Simulation summary

When Zn on Al's site in GaAl7N8 [Cm] (an ordered alloy, on the 2a site with 4 N neighbours at a mean 1.90 Å) is calculated with r2SCAN meta-GGA, the Bader charge of the Zn atom (defect charge -1) is 1.09 e.

When the reaction PhPO3H2 → C6H6O3P* + H* (by O-H scission; PhPO3H2 = phenylphosphonic acid) on bare copper(111) (0.88 nm² of surface per supercell) is calculated with rev-vdW-DF2//r²SCAN+rVV10 (remark: r2SCAN+rVV10 missed its lab check on barriers), the activation barrier (from the adsorbed state) is 0.57 eV and the transition-state energy (relative to the separated reactants) is -0.49 eV.

When the gas-phase reaction AlH2(MeCp) → AlH2 + MeCp is calculated with ωB97M-V//PBE0-D3(BJ) (remark: not checked against measurements), the reaction enthalpy at 298 K is 344.8 kJ/mol.

When neodymium-doped o-HfO2 (Pbcn), dopant content 6.25% of cation sites, compensating oxygen-vacancy content 1.56% of oxygen sites (stress-free, Hf30Nd2O63 SQS supercell, one configuration) is calculated with r²SCAN+rVV10, the mean Bader charge of Nd is 2.22 e, the mean Bader charge of Hf is 2.73 e and the mean Bader charge of O is -1.37 e.